Q: What does r2SCAN give for the (20-25) surface of Hf2Mn3Al (space group R-3m)?
A: The surface energy is 2.19 J/m2.

Q: What does r2SCAN+rVV10 give for AgAu5Se3 (space group C2/m)?
A: The formation energy is -0.05 eV/atom.